Calculated properties

According to r2SCAN+D3(BJ), a (100)-oriented surface of KCO2H (No. 63) (film 11.7 angstroms in thickness) has a conduction band minimum below the vacuum level of 2.40 eV. According to hybrid DFT (HSE06), Pb2CdSTe2 (No. 164) has a V/N of 29.5 A^3/atom. At the DFT-PBEsol level, a neutral Y vacancy (site 2 of 2) in YNiB4 (No. 139) (periodic cell with 24 atoms) shows a density of states within about 0.4 eV of the Fermi energy of 0.258 states/eV per atom. At the hybrid DFT (HSE06) level, a (110)-oriented surface of Fe4PtNi (No. 47) (film 6.2 angstroms in thickness) shows a net magnetization of 2.28 μ_B/atom. At the DFT (r2SCAN) level, a (110)-oriented surface of TiIr2In (No. 123) (film 10.5 angstroms in thickness) shows an avg. NN distance rNN of 2.641 angstrom, a film thickness (nucleus to nucleus) of 9.232 angstrom and a closest atom–atom distance of 2.499 angstrom. According to hybrid DFT (HSE06), an Au dopant on a Nb site in D022 niobium trialuminide (No. 139) (1 in every 9 substituted) has an energy of substitution of 2.63 eV. At the optB88-vdW level, a (001)-oriented surface of Sr2P (No. 227) (film 6.2 angstroms in thickness) shows a density of states within about 0.2 eV of the Fermi energy of 0.809 states/eV per atom. At the PET-OMat-S (machine-learned potential) level, a (010)-oriented surface of La2YIn3Te6 (No. 12) (film 13.3 angstroms in thickness) shows a surface energy per unit area of 0.41 J m⁻².